We ran rev-vdW-DF2 on a two-dimensional crystal of ScTaS4 (space group #10) (1 layer) (remark: doubtful: the gap is so narrow that the bands may be crossed or inverted) and found that its calculated Eg is 0.1 eV.
We ran HSE06 on MgY2 (space group #63) and found that its calculated Eg is 0.0 eV.